Calculated properties

Pd2Ag7 (P-31m), (0001) surface, 20.8 Å film by r2SCAN+SOC (remark: doubtful) -> workfunction 4.4 eV
Bi2AuCa (P4/nmm), (101) surface plane, film 12.6 angstroms in thickness by r2SCAN+SOC -> workfunction 4.1 eV
SnAg (I4/m), (100) surface plane, film 10.6 angstroms in thickness by HSE12s -> workfunction 4.2 eV
SnV8 (I4/mmm), (101) surface plane, film 11.5 angstroms in thickness by N12 -> workfunction 3.4 eV
NiAg2Zn5 (I4/mmm), (100) surface, 8.0 Å film by PBEsol -> workfunction 4.3 eV
NiPtTa4 (P4/mcc), (101) surface plane, film 3.9 angstroms in thickness by r2SCAN -> workfunction 4.4 eV
In2Pd5Ge (Pbam), (100) surface plane, film 11.2 angstroms in thickness by r2SCAN+SOC -> workfunction 4.4 eV
RuIrCu (P4/nmm), (100) surface, 10.7 Å film by r2SCAN -> workfunction 4.6 eV
C54 Al2Ru, (010) surface plane, film 8.0 angstroms in thickness by r2SCAN+rVV10 -> workfunction 4.9 eV
Mo2WTa3 (Cmmm), (100) surface plane, film 6.9 angstroms in thickness by r2SCAN+SOC -> workfunction 4.8 eV
RhAs, slab model of the (100) surface, ca. 11 Å thick, outermost arsenic exchanged for zirconium by LDA -> workfunction 3.2 eV
Sn6Au3Pd (P21/c), (001) surface plane, film 14.4 angstroms in thickness by HSE06 (remark: doubtful: the cells may differ in a second way, such as a distortion that only some of them made, so their differences needn't come from the stated change) -> workfunction 4.2 eV